With r²SCAN, we obtain for tetragonal BaHoNi₂O₅ (barium holmium nickel oxide) (P4/mmm, tetragonal) (remark: 4f moments left out) a largest atomic moment of 1.17 μB, a magnetisation of 0.00 T, a size of the spin polarisation at Fermi level of 0.0 % and a lead of parallel spins over the best other order of -155 meV per magnetic atom.

With r²SCAN, we obtain for tetragonal Hf-Ti-Pb compound Hf₂TiPb (I4/mmm, tetragonal) a largest atomic moment of 1.04 μB, a magnetisation of 0.00 T, a size of the spin polarisation at Fermi level of 0.0 % and a lead of parallel spins over the best other order of -32 meV per magnetic atom.